rev-vdW-DF2 gives P-site S in P2 Pd7 Sn1 Te2 in I4/mmm (x_S = 25%) a density of electronic states g(E) within roughly 0.4 eV on either side of the Fermi level of 0.435 states/eV per atom.

MS1 gives Cu substituting for Mn in Mn2Co5Ni in Cmmm (1 in 8) a density of electronic states g(E) within roughly 0.4 eV on either side of the Fermi level of 0.888 states/eV per atom, a spin polarization near the Fermi level of -14.67 %, a net magnetic moment of the simulation cell (spin only) of 57.47 μ_B and a largest local spin magnetic moment μ$_{spin}$ of 3.165 μ_B.

DFT-PBEsol predicts that a neutral Pt antisite on the In site (3-fold site) in Ba1 In5 Pt1 in P4/mmm (calculated in a cell of 28 atoms) has a density of electronic states g(E) within roughly 0.4 eV on either side of the Fermi level of 0.417 states/eV per atom.

r²SCAN+D3(BJ) gives a neutral vanadium antisite on the Zn site in N1 V2 Zn1 in R$\bar{3}$m (calculated in a cell of 28 atoms) a density of electronic states g(E) within roughly 0.4 eV on either side of the Fermi level of 0.584 states/eV per atom.

DFT-PBEsol gives Ba3 O9 Ru2 Zn1 in P$\bar{3}$m1 a density of electronic states g(E) within roughly 0.4 eV on either side of the Fermi level of 0.602 states/eV per atom.

DFT (r2SCAN) predicts that Fe-site Ru in B2 iron monoaluminide (1 out of 16) (remark: doubtful) has a density of electronic states g(E) within roughly 0.4 eV on either side of the Fermi level of 0.718 states/eV per atom, a spin polarization near the Fermi level of -63.29 %, a net magnetic moment of the simulation cell (spin only) of 17.73 μ_B and a largest local spin magnetic moment μ$_{spin}$ of 2.181 μ_B.

AM05 gives Ta4PdIr11 in Ama2 (far pair) a density of electronic states g(E) within roughly 0.4 eV on either side of the Fermi level of 0.412 states/eV per atom.

mBEEF predicts that Al1 Mn6 V5 in Immm (remark: doubtful) has a density of electronic states g(E) within roughly 0.4 eV on either side of the Fermi level of 0.482 states/eV per atom, a spin polarization near the Fermi level of 14.86 % and a largest local spin magnetic moment μ$_{spin}$ of 2.934 μ_B.

DFT (LDA) gives Ti-site Mn in C6 Ti2 V3 Zr1 in C2/m (1 out of 4) a density of electronic states g(E) within roughly 0.4 eV on either side of the Fermi level of 0.479 states/eV per atom, a spin polarization near the Fermi level of 3.57 %, a net magnetic moment of the simulation cell (spin only) of 1.647 μ_B and a largest local spin magnetic moment μ$_{spin}$ of 1.956 μ_B.

BEEF-vdW gives Ag-site Cd in Ag3 Cr1 Se4 in P$\bar{4}$3m (x_Cd = 16.7%) a density of electronic states g(E) within roughly 0.4 eV on either side of the Fermi level of 0.435 states/eV per atom, a spin polarization near the Fermi level of 48.16 %, a net magnetic moment of the simulation cell (spin only) of 3.115 μ_B and a largest local spin magnetic moment μ$_{spin}$ of 2.050 μ_B.

vdW-DF2 gives Ni1 Sb1 Ti1 in F$\bar{4}$3m a density of electronic states g(E) within roughly 0.4 eV on either side of the Fermi level of 1.515 states/eV per atom.

rSCAN gives Al2 Sc1 Y1 in P4/mmm a density of electronic states g(E) within roughly 0.4 eV on either side of the Fermi level of 0.446 states/eV per atom.